Se3S (space group C2, No. 5), C2 order with 50% unlike pairs by LDA (remark: doubtful: it includes the strain energy of another functional's geometry) → energy relative to the P1 ordering -2.456 meV/atom
HfCaS3 (space group R-3, No. 148) by vdW-DF2 → orientationally averaged effective hole mass (harmonic average) 0.635 m0
ZnI2, sheet by r2SCAN → mean nearest-neighbour distance 2.852 Å, z_max − z_min of the atomic positions 3.238 Å, unit-cell parameter a 4.066 Å, average distance from the Zn site to its 6 nearest neighbors 2.852 Å
CoMn3W2 (space group R-3m, No. 166) by SCAN → electronic density of states near the Fermi level (within about 0.2 eV) 0.980 states/eV per atom